formula  space group  system  method  remark  result
gas-phase reaction Be(NEtMe)2 → Be(NEtMe) + NEtMe  -  -  a collision-limit estimate on ωB97M(2)//PBE0-D3(BJ)  not checked against measurements  log10 of an upper bound on the high-pressure rate constant in s⁻¹ (200 °C) -27.2; log10 of an upper bound on the high-pressure rate constant in s⁻¹ (300 °C) -19.0; log10 of an upper bound on the high-pressure rate constant in s⁻¹ (400 °C) -13.2
Ti–O bond cleavage in the titanium silicate cluster model Ti(OH)3–OSi(OH)3 by HF with H3O⁺ in aqueous solution  -  3 further explicit waters, etchant at 1 mol/L, its parts already together, a path on which the metal first binds the new group  ωB97M-V/SMD//B3LYP-D4  this method missed its lab check; the change with temperature is unreliable; the metal has fewer neighbors than in many solids, so may react far more easily than its film; the metal may hold too few waters; ωB97M-V's barriers on metals are below measured ones; forms with a further bridge, which can be much lower, were left out  Gibbs energy barrier at 80 °C (largest rise from the reactants or any minimum reached first) 32.8 kJ/mol; log10 of the Eyring rate per bond in s⁻¹ (80 °C, 1 mol/L of preassociated etchant) 8.0
tetragonal C2Y  I4/mmm  -  PBEsol + Boltzmann transport with electron-phonon scattering  the same calculation in r2SCAN missed its lab check  phonon-limited resistivity at 295 K (along a) 15.3 μΩ cm; phonon-limited resistivity at 295 K (along c) 9.07 μΩ cm; phonon-limited resistivity at 295 K (from the conductivity's mean over directions) 12.5 μΩ cm; electron mean free path at 295 K, as ρλ over the phonon-limited resistivity 8.04 nm
Ca/Ge co-substituted wurtzite GaN with cation-site fractions of 16.7% Ca and 16.7% Ge  -  stress-free, one quasi-random Ga32Ca8Ge8N48 cell  r2SCAN+rVV10  -  effective coordination number of N 3.5; mean bond length of N 1.947 Å
Ir–Bi pair (neutral atoms, isolated)  -  lowest electronic state found, relative to the separate atoms  scalar-relativistic MP2  not checked against measurements; lacks spin-orbit coupling, which matters here  interaction energy (1.2 Å apart) 160.9 eV; interaction energy (1.3 Å apart) 104.3 eV; interaction energy (1.4 Å apart) 66.93 eV; interaction energy (1.5 Å apart) 41.35 eV; interaction energy (1.6 Å apart) 24.44 eV
reaction TiCpCl3* + H* → TiCl3* + CpH* on Al-terminated Al3Ti(110)  -  -  optB88-vdW//rev-vdW-DF2  the same calculation in rev-vdW-DF2 missed its lab check; the path may rise further; a lower minimum lies just before the saddle; only an estimate, as no saddle converged; the top lies below the separated reactants or products  activation barrier from the separately adsorbed reactants -0.06 eV
Ge(100)-(2×1), with one OH and one H on each dimer, and every OH on the same side of the row  -  band of the bend of OH bonded to Ge (the higher in wavenumber of 2 such; 2 modes per cell) at the reacting site after the step O-H* + SiMe3(NMe2) → O-SiMe3* + HNMe2, 1.3 nm² cell  r2SCAN+rVV10  not checked against measurements; this method's intensities are noisy on Si and Ge, and weak ones by twofold or more; the product may have lower forms  infrared intensity (per cell, field normal to the surface) 110 km/mol
bond scission of IF⁺ in vacuum leading to separated I⁺ and F  -  -  ωB97M-V//ωB97X-D3(BJ)  not checked against measurements  dissociation energy at 0 K 2.59 eV
Ga3≡N• dangling bond near the SiO2/polar Al0.25Ga0.75N interfaces  -  0.9 Å into the Al0.25Ga0.75N from interface 2, the N face, (000-1), of Al0.25Ga0.75N against SiO2, total charge +1, reaction: N-H + H on an anion → bare N + H2  DFT-r2SCAN  one path at one site in one model; a lower spin state wasn't relaxed; not checked against measurements  forward barrier 5.69 eV
SiOCH, modeled as methylated amorphous SiO2 with 2.8 Si-CH3 and 1.4 OH per nm²  -  reaction O-H* + Ru(tmm)(CO)3 → O-Ru(CO)3(tmm·H)* (Ru(tmm)(CO)3 = tricarbonyl(trimethylenemethane)ruthenium) at a full inhibitor layer of octylphosphonic acid (bound by OctPO3H2 + OH* → PC8H18O3* + H2O; 0.7 per nm²), 1.45 nm² cell  rev-vdW-DF2//r2SCAN+rVV10  not checked against measurements; one patch of a glass that a learned potential made; the slab may have a lower form  transition-state energy (relative to the separated reactants) 1.93 eV; activation barrier (from the adsorbed state) 2.49 eV; shift of the transition-state energy by the inhibitor (inhibited less uninhibited surface, each at its best site) 1.46 eV; reaction energy (from the separated reactants to the adsorbed products) 1.02 eV
4H-SiC  P63mc  P on Si's site next to interstitial C, 4H polytype, charge +1, spin 1, on the hexagonal site of Si, about Cs symmetry  PBEsol on HSE06 geometries  -  net spin on all the C atoms 1.58 electrons; net spin on all the P atoms 0.09 electrons; net spin on all the Si atoms 0.33 electrons
TiCl4 on an initially clean (100) surface of TiN  -  coverage 0.86 per nm², intact  rev-vdW-DF2  -  shortest bond from adsorbate Ti to surface N 1.95 Å
the aqueous equilibrium [WO2F3(OH)]²⁻ + HF ⇌ [WO2F4]²⁻ + H2O  -  -  r2SCAN-D4/SMD//B3LYP-D4 with 12 explicit outer waters  not checked against measurements, and ωB97M-V/SMD's mean absolute error on binding constants is 1.8 log units  log10 of the equilibrium constant at 25 °C 3.9
amorphous InGaZnO4  -  Zn atom (with a share of the trapped electrons; neighbours O at 1.94, 2.02 and 2.11 Å; nearest metal Ga at 2.58 Å; 1.56 Å from the defect) at an O vacancy holding one H (charge -1; as H on metal; the missing O was bonded to 1 In and 2 Ga; nearest metals Ga at 1.5 Å, Zn at 1.6 Å, Zn at 2.3 Å, Ga at 2.5 Å and Ga at 3.0 Å)  LAK on r2SCAN geometries  such values missed their lab check; a learned potential made the glass; metals trap two of the electrons, and in HSE06 such forms are almost never as stable as charge +1  quadrupole coupling C_Q of ⁶⁷Zn -15.9 MHz; field-gradient asymmetry η 0.82
isolated Bi atom on defective free-standing ML GaS (one V_S, upper face)  -  where it lands from below  r2SCAN+rVV10  this method missed its lab check  height above the sheet's mid-plane -5.51 Å
free-standing (011) slab of monoclinic (P21/c) Hf0.5Zr0.5O2 with 8 cation layers  -  Hf and Zr in alternate planes, with 3 × (O replaced by 2 F) on each face per 38 Å² cell  r2SCAN+rVV10  not checked against measurements  mean bond length of F bound to 1 cation (at the face with the lower vacuum level) 1.87 Å; mean Bader charge of F bound to 1 cation (at the face with the lower vacuum level) -0.64 e; mean bond length of F bound to 2 cations (at the face with the lower vacuum level) 2.12 Å; mean Bader charge of F bound to 2 cations (at the face with the lower vacuum level) -0.74 e; mean bond length of F bound to 3 cations (at the face with the lower vacuum level) 2.21 Å; mean Bader charge of F bound to 3 cations (at the face with the lower vacuum level) -0.77 e
bare (110) face of tungsten  -  reaction nPrCOOH → C4H7O* + O* + H* (in which further bonds part too; nPrCOOH = butanoic acid), 1.13 nm² cell  r2SCAN+rVV10  this method missed its lab check on barriers  transition-state energy (relative to the separated reactants) -1.65 eV
Si(100)-(2×1), with one H on each dimer atom  -  etch step (*Si)2(*SiH)SiH + NH3(g) → (*Si)(*SiH)SiH(NH2) + *SiH (NH3 breaking the Si-Si back bond), 1.18 nm² cell  ωB97M-V//r2SCAN+rVV10 with a CCSD(T) cluster correction  not checked against measurements  adsorption energy before reaction (negative if bound) -0.28 eV; reaction energy (from the separated reactants to the product) 0.32 eV
bare Co(0001)  -  reaction MoO2Cl2 → MoO2Cl* + Cl* at a full inhibitor layer of aniline (bound by aniline → C6H6N* + ½ H2; 2.0 per nm²), less one molecule per cell,, 1.47 nm² cell, gas at 10 Pa  transition-state theory on optB88-vdW//r2SCAN+rVV10  not checked against measurements; from a constrained structure, not a true saddle; the product can fall back, so it assumes a further step that takes 1 s; with estimated vibrations  log10 of the net rate per site in s⁻¹, ignoring competing reactions (250 °C) 0.3; log10 of the net rate per site in s⁻¹, ignoring competing reactions (400 °C) 0.2; log10 of the net rate per site in s⁻¹, ignoring competing reactions (550 °C) 0.2
orthorhombic Si2Ti  Fddd  stoichiometric crystal, with a the shortest axis and c the longest  r2SCAN + transition-state theory with r2SCAN vibrations  this method missed its lab check on diffusion in compounds; leaves out a mechanism that could be faster; a lower path may exist  Arrhenius activation energy at 300 °C of the net-transport (not tracer) diffusivity of whole formula units (along a) 4.84 eV; log10 of the net-transport (not tracer) diffusivity of whole formula units in cm²/s at 100 °C (along a) -64.3; log10 of the net-transport (not tracer) diffusivity of whole formula units in cm²/s at 300 °C (along a) -41.6; log10 of the net-transport (not tracer) diffusivity of whole formula units in cm²/s at 400 °C (along a) -35.3; prefactor of the net-transport (not tracer) diffusivity of whole formula units (along a) 8 cm²/s; activation volume of the net-transport (not tracer) diffusivity of whole formula units (along a) 0.72 atomic volumes
V_O with 2 added H near the a-HfO2/a-In2O3 interface  -  1.3 Å into the amorphous In2O3 from interface 1  DFT-HSE06  one site in one model  net spin moment (charge state +2) 0.00 μB
decomposition of adsorbed TaNBr4 to adsorbed TaNBr3 and adsorbed Br on the nitrogen-terminated (10-11) face of ε-TaN  -  -  harmonic transition-state theory on RPBE//rev-vdW-DF2  -  log10 of the forward rate constant in s⁻¹ (200 °C) 10.3; log10 of the forward rate constant in s⁻¹ (300 °C) 10.6; log10 of the forward rate constant in s⁻¹ (400 °C) 10.9; log10 of the backward rate constant in s⁻¹ (300 °C, per site at unit coverages) -2.2
cubic AlSc  Pm-3m  randomly distributed Al_Sc substitutional defects, 6.1 per 100 lattice sites, or 12% of the Sc sites  DFT-PBEsol  many defects may have changed form on relaxing; a cell changed shape, which a film might not allow  root-mean-square displacement of the atoms from their lattice sites 0.31 Å; largest principal strain against the perfect crystal at equal volume (in any cell, uncertain by up to 2 points) 8.0 %
wurtzite Ga0.75Sc0.25N with 8.33% Lu on the cation sublattice  -  stress-free, one quasi-random Ga32Sc12Lu4N48 cell  r2SCAN+rVV10  -  effective coordination number of N 3.9; mean bond length of N 1.996 Å